crystal; system; method; remark; ¹⁷O quadrupolar coupling constant C_Q [MHz]; quadrupole asymmetry parameter η
amorphous Ga-Zn mixed oxide with a molar Ga-to-Zn ratio of 1:1; "O atom (bonded to 2 Ga and 1 Zn; 3.36 Å from the defect) at interstitial H (charge +1; as a hydroxyl; nearest metals Zn at 2.3 Å, Ga at 2.3 Å, Zn at 2.4 Å, Ga at 2.6 Å and Ga at 2.6 Å)"; DFT (r2SCAN); "such values missed their lab check; a learned potential made the glass"; 4.67; 0.58